DFT results

Within PBE+SOC, RbKCl2 in #123 (under uniaxial strain of -0.8% in the [001] direction) is found to have a volume per atom of 29.6 Å3/atom.

TaNbO5 in #11 was studied in DFT-PBE, where its volume per atom equals 14.0 Å3/atom.

NbPSe in Immm was studied in DFT (r2SCAN), where its electronic DOS in a window of about ±0.2 eV centered on the Fermi energy equals 0.409 states/eV per atom.

Within DFT-PBEsol, 3R-silver aluminate (under uniaxial strain of -3.6% in the [0001] direction) is found to have a lowest ω_opt(Γ) (< 0 if imaginary) of 95.20 cm-1.

Within DFT-PBEsol, Zn2AsI in #156 is found to have a volumetric mass density of 5.953 g/cm^3, an average nearest-neighbor distance of 2.568 Å, a lattice parameter a of 3.949 Å, a c-axis lattice parameter of 6.871 Å and a Zn-site bond distance averaged over the first neighbor shell of 2.692 Å.

Within PBE+D3(BJ), Cu3PBi in #25 is found to have a volume per atom of 17.5 Å3/atom.

B1 lanthanum monotelluride was studied in DFT-PBE (remark: doubtful), where its volumetric mass density equals 6.495 g/cm^3. Experimentally, it has a density of 6.68 g/cm³ (cubic, theoretical density).

Li2TaNbO6 in C2 (-1% biaxial strain in the (100) plane) was studied in DFT (r2SCAN), where its lattice parameter a equals 5.067 Å, its lattice parameter b equals 9.532 Å, its c-axis lattice parameter equals 4.989 Å, its volumetric mass density equals 5.428 g/cm^3, its average nearest-neighbor distance equals 1.984 Å and its min. Li–1NN distance equals 2.058 Å.

Within HSEsol, tungsten trioxide in #221 is found to have a calculated direct band gap of 2.656 eV. In experiments on WO3 (P21/c), the smallest direct gap is 3.5 eV (direct optical gap, photoelectrochemical).

AlGaN2 in #156 (-3% biaxial strain parallel to (11-20)) was studied in r2SCAN+rVV10 (remark: without LO-TO splitting), where its highest Γ-point phonon frequency equals 763 cm-1.

Within PET-OMAD-S (machine-learned potential), YGaAlN3 in Cm is found to have a volume per atom of 12.7 Å3/atom.

Ag2GaAlO4 in #187 (-1.6% biaxial strain parallel to (10-10)) was studied in DFT-PBE, where its volume per atom equals 11.7 Å3/atom.